Formula  Space group  Method  Result  experimental value
CoSi₂O₅  No. 66  r²SCAN+U  crystal density 1.97 g/cc; formation energy ΔE_cp relative to the most competing phases 68 meV atom⁻¹  -
TaV₆Ge₆  No. 191  DFT-r2SCAN  crystal density 7.98 g/cc; formation energy ΔE_cp relative to the most competing phases 9 meV atom⁻¹; E_coh per atom 4.91 eV/atom; DOS at the Fermi level 0.57 per eV per atom  -
h-boron nitride  No. 194  r²SCAN+rVV10  crystal density 2.33 g/cc; formation energy ΔE_cp relative to the most competing phases -1250 meV atom⁻¹; E_coh per atom 6.96 eV/atom  density 2.27 g/cm³ (hexagonal, ceramic, sintered), cohesive energy 6.6 eV per atom (hexagonal)
Ti5Se4S2Cl8  P3  r²SCAN+rVV10  crystal density 3.00 g/cc; formation energy ΔE_cp relative to the most competing phases 28 meV atom⁻¹; E_coh per atom 4.36 eV/atom  -
CeCr₂B₆  No. 71  DFT-PBE  crystal density 6.15 g/cc; formation energy ΔE_cp relative to the most competing phases -35 meV atom⁻¹; E_coh per atom 6.19 eV/atom; DOS at the Fermi level 0.37 per eV per atom  -
Ba₂RhIrN₂  No. 164  r²SCAN+rVV10  crystal density 6.46 g/cc; formation energy ΔE_cp relative to the most competing phases 13 meV atom⁻¹; E_coh per atom 5.20 eV/atom  -
Li₃TbHg₄  No. 229  DFT-r2SCAN  crystal density 9.56 g/cc; formation energy ΔE_cp relative to the most competing phases 102 meV atom⁻¹; DOS at the Fermi level 0.68 per eV per atom  -
Mg₄Zr₅Zn  No. 123  DFT-r2SCAN  crystal density 4.67 g/cc; formation energy ΔE_cp relative to the most competing phases -2 meV atom⁻¹; E_coh per atom 3.74 eV/atom; DOS at the Fermi level 0.68 per eV per atom  -
Pa2VO6  C2/c  DFT-r2SCAN  crystal density 9.05 g/cc; formation energy ΔE_cp relative to the most competing phases -30 meV atom⁻¹; E_coh per atom 7.37 eV/atom  -
CsSn₂Se₅  No. 5  r²SCAN+rVV10  crystal density 4.83 g/cc; formation energy ΔE_cp relative to the most competing phases 62 meV atom⁻¹; E_coh per atom 3.27 eV/atom  -
TaGeAs  No. 107  DFT-r2SCAN  crystal density 11.16 g/cc; formation energy ΔE_cp relative to the most competing phases 209 meV atom⁻¹; E_coh per atom 5.12 eV/atom; DOS at the Fermi level 0.38 per eV per atom  -
K₃Cu₂FeO₄  No. 86  DFT-r2SCAN  crystal density 3.11 g/cc; formation energy ΔE_cp relative to the most competing phases 135 meV atom⁻¹; E_coh per atom 3.88 eV/atom  -
BaBeSe₂  No. 15  DFT-PBE  crystal density 4.87 g/cc; formation energy ΔE_cp relative to the most competing phases 66 meV atom⁻¹; E_coh per atom 4.09 eV/atom  -
Sr₂NbMoO₆  No. 14  DFT-r2SCAN  crystal density 5.89 g/cc; E_coh per atom 6.19 eV/atom  -
anhydrous lithium hydroxide  No. 129  DFT-r2SCAN  crystal density 1.51 g/cc; formation energy ΔE_cp relative to the most competing phases -74 meV atom⁻¹; E_coh per atom 3.89 eV/atom  density 1.43 g/cm³, cohesive energy 1111.1 kJ/mol (298 K)
NbRe2B  Pnma  DFT-r2SCAN  crystal density 15.08 g/cc; E_coh per atom 7.36 eV/atom; DOS at the Fermi level 0.28 per eV per atom  -